O vacancy with added 2 H near the interface of HfO2/SiO2 on Si(001), located 0.1 Å into the amorphous SiO₂ film from interface 1, the upper (001) silicon surface | r2SCAN meta-GGA (remark: one site in one model; this method missed its lab check) | Si-H bond length (charge state 0): 1.494 Å | harmonic Si-H stretch wavenumber (charge state 0): 2122 cm-1 | anharmonic Si-H stretch wavenumber (charge state 0): 2040 cm-1 | harmonic Si-D stretch wavenumber (charge state 0): 1527 cm-1 | anharmonic Si-D stretch wavenumber (charge state 0): 1484 cm-1